Simulation summary

## Sc5 Se4 Si1(1 0 0) in I4/m, 8.6 Å slab
hybrid DFT (HSE06) results
calculated VBM–CBM gap: 0.0 eV